Computed values

crystal & symmetry & case & theory & remark & mean density of states in a window of roughly ±0.2 eV centred on E$_{F}$ [states/eV per atom] \\
\hline
W3GeSi5 & Fmm2 & at 16 GPa & SCAN & doubtful: the average over energy may be far from the value at the Fermi level itself, and can even change the other way & 0.064 \\